Computed values

compound; space group; case; functional; average Te 3d5/2 binding energy (core-hole method) [eV]; ΔEB of Te 3d5/2 (max − min over sites) [eV]
Sb7Te13; P-3m1; element: Te; r²SCAN, with a core hole; 572.87; 1.63